{"compound": "Y4HfZr3O14", "space_group": "R-3m", "method": "WC", "calculated minimum direct band gap [eV]": 2.879}
{"compound": "cubic Cs3AsF6", "space_group": "Fm-3m", "method": "PBE0", "calculated minimum direct band gap [eV]": 6.426}